First-principles data

r²SCAN gives the (11-20) surface of ScMo3N6 (P63/mcm) a surface energy σ of 2.72 J m⁻². r²SCAN predicts that the (112) surface of Ag3Ge5As4P2 (I-42m, no. 121) (remark: may be polar) has a surface energy σ of 0.79 J m⁻². r²SCAN predicts that the (10-12) surface of Ho2ScHfRe4Os4 (P3m1, no. 156) has a surface energy σ of 2.51 J m⁻². r²SCAN gives the (10-13) surface of Ni25Si9 (P-3, no. 147) (no spin) a surface energy σ of 2.31 J m⁻². r²SCAN+rVV10 predicts that the (71-1) surface of Cs3BiO (Cm, no. 8) (remark: perhaps lowered by a distortion) has a surface energy σ of 0.30 J m⁻². r²SCAN gives the (111) surface of Co13Ni3 (Amm2) a surface energy σ of 2.53 J m⁻². r²SCAN gives the (100) surface of rock-salt LaN (Fm-3m) a surface energy σ of 0.60 J m⁻². r²SCAN predicts that the (101) surface of Hf4GaGe (I422, no. 97) has a surface energy σ of 2.08 J m⁻².